First-principles data

| formula | case | functional | remark | result |
|---|---|---|---|---|
| H transfer from CH3OH* to Me-amd* to form HMe-amd* and CH3O* on Ru(10-15) | HMe-amd: N,N'-dimethylacetamidine, Me-amd: N,N'-dimethylacetamidinate | rev-vdW-DF2 | not checked against measurements | ΔEr (each adsorbed species calculated separately) -0.42 eV |
| the reaction CCCC(CF)O* → CCCC(C)O* + F* on Al-terminated θ-CuAl2(001) | - | optB88-vdW//rev-vdW-DF2 | not checked against measurements; the surface itself rearranges | ΔEr (each adsorbed species calculated separately) -2.20 eV |
| *SiI3OCH(CH2N(CH3)2)(CH3) dissociation to *dmap + *SiI3 on the Si termination of NiSi2(111) | dmap: 1-dimethylamino-2-propoxide | optB88-vdW//rev-vdW-DF2 | not checked against measurements | ΔEr (each adsorbed species calculated separately) -1.01 eV |
| amorphous SiO2 with 4.1 OH per nm² | reaction O-H* + SiMe2(C2H4CF3)(NMe2) → O-SiMe2(C2H4CF3)* + HNMe2 (SiMe2(C2H4CF3)(NMe2) = (dimethylamino)dimethyl(3,3,3-trifluoropropyl)silane), 1.45 nm² cell | r2SCAN+rVV10 | not checked against measurements; one patch of a glass that a learned potential made; the slab has a lower form | ΔE, separated reactants → adsorbed products -1.61 eV; ΔE_rxn (separated reactants → separated products) -1.16 eV; energy required to desorb the gaseous product 0.45 eV |